Compound & Symmetry & Case & Theory & Remark & Formation energy [eV] \\
\hline
triclinic In$_4$Ga$_3$PAs$_6$ & P1 & neutral In monovacancy (site 1 of 4), 28-atom cell, chemical potentials of the pure elements & r²SCAN+rVV10 & doubtful: it includes the strain energy of another functional's geometry & 4.1 \\
rhombohedral PbGe$_2$Br$_6$ & R-3m & neutral Pb-on-Ge antisite defect, 36-atom cell, chemical potentials of the pure elements & HSE06 & doubtful: it includes the strain energy of another functional's geometry & -1.1 \\
SrMg2WN4 & Pmn21 & neutral N vacancy (3-fold site), 32-atom cell, from the pure elements & r2SCAN & doubtful: a label or description may not fit the structure that was computed & 4.0 \\
SnGe2SiO8 & Cmmm & neutral Sn-on-Ge antisite, 24-atom cell, from the pure elements & LDA & doubtful: it includes the strain energy of another functional's geometry & 0.3 \\
tetragonal Au$_4$Hf$_2$ZrSn$_4$ & I-42m & neutral native Au interstitial, 33-atom cell, chemical potentials of the pure elements & PBEsol & - & 0.4 \\
Mn2CuGe & P4/mmm & neutral H interstitial, 32-atom cell, from the pure elements & PBEsol & - & -0.4 \\
rhombohedral Sc$_2$Fe$_3$Ir & R-3m & neutral Fe-on-Sc antisite defect, 24-atom cell, chemical potentials of the pure elements & HSE06 & doubtful: it includes the strain energy of another functional's geometry & 1.0 \\
tetragonal CaFeNiSi$_2$ & I-4m2 & neutral Si-on-Fe antisite defect, 45-atom cell, chemical potentials of the pure elements & LDA & doubtful: it includes the strain energy of another functional's geometry & 0.6 \\